oxygen vacancy near the a-SiO2/a-InGaZnO4 interface, interface 1, depth 4.1 Å into a-SiO2, 2 silicon neighbors / TASK (remark: one site in one model; one charge is only metastable; not converged with the cell's size; the same calculation in HSE06 missed its lab check) / (+2/+1) charge transition level above the VBM of amorphous InGaZnO4: 2.50 eV